DFT results

1. Ge1 Si7 Ti4 (C2): DFT-PBEsol minimum first-shell coordination distance d_min of Si 2.495 Å, d_max from Si to its first coordination shell 3.218 Å
2. C3 Ge1 Si4 (Cm): DFT-PBEsol minimum first-shell coordination distance d_min of Si 1.894 Å, d_max from Si to its first coordination shell 2.090 Å
3. C1 Ge1 Si1 Sn1 (Pm): DFT-PBEsol minimum first-shell coordination distance d_min of Si 1.841 Å, d_max from Si to its first coordination shell 1.877 Å
4. C1 Ge2 Si2 Sn1 (Cm): DFT-r2SCAN minimum first-shell coordination distance d_min of Si 1.893 Å, d_max from Si to its first coordination shell 2.072 Å
5. Co2 Ge1 Si1 (P21): DFT-PBEsol minimum first-shell coordination distance d_min of Si 2.304 Å, d_max from Si to its first coordination shell 2.805 Å
6. Co1 Ge4 Ni7 Si4 (Pm): DFT-r2SCAN minimum first-shell coordination distance d_min of Si 2.242 Å, d_max from Si to its first coordination shell 2.730 Å
7. Co1 Pt2 Ru1 Si4 (Pm): DFT-r2SCAN minimum first-shell coordination distance d_min of Si 2.291 Å, d_max from Si to its first coordination shell 2.872 Å
8. W3MoSi8 (C2/m): DFT-PBEsol minimum first-shell coordination distance d_min of Si 2.585 Å, d_max from Si to its first coordination shell 2.626 Å
9. Ge1 O4 Si1 (P21): DFT-r2SCAN minimum first-shell coordination distance d_min of Si 1.602 Å, d_max from Si to its first coordination shell 1.625 Å
10. O8 Si3 Sn1 (C2/m): DFT-r2SCAN minimum first-shell coordination distance d_min of Si 1.760 Å, d_max from Si to its first coordination shell 1.876 Å
11. HfTi3Si4 (P21/m): DFT-PBE minimum first-shell coordination distance d_min of Si 2.385 Å, d_max from Si to its first coordination shell 2.858 Å
12. Ge2 O10 Si3 (C2): DFT-PBE minimum first-shell coordination distance d_min of Si 1.619 Å, d_max from Si to its first coordination shell 1.641 Å
13. Ge3 Ni4 Si1 (Pm): DFT-r2SCAN minimum first-shell coordination distance d_min of Si 2.259 Å, d_max from Si to its first coordination shell 2.425 Å
14. Ge1 Si1 (P21/m): DFT-PBEsol minimum first-shell coordination distance d_min of Si 2.350 Å, d_max from Si to its first coordination shell 2.406 Å
15. thortveitite (scandium disilicate) (C2/m): DFT-PBEsol minimum first-shell coordination distance d_min of Si 1.619 Å, d_max from Si to its first coordination shell 1.643 Å
16. Si6 Ta1 Ti1 V1 (P2): DFT-r2SCAN minimum first-shell coordination distance d_min of Si 2.483 Å, d_max from Si to its first coordination shell 3.237 Å
17. Hf1 Si8 Ta1 Ti1 V1 (Cm): DFT-PBEsol minimum first-shell coordination distance d_min of Si 2.347 Å, d_max from Si to its first coordination shell 2.850 Å
18. NaAlSi2O6 jadeite: DFT-r2SCAN minimum first-shell coordination distance d_min of Si 1.596 Å, d_max from Si to its first coordination shell 1.641 Å
19. SnGeSi4 (Cm): DFT-r2SCAN minimum first-shell coordination distance d_min of Si 2.317 Å, d_max from Si to its first coordination shell 2.604 Å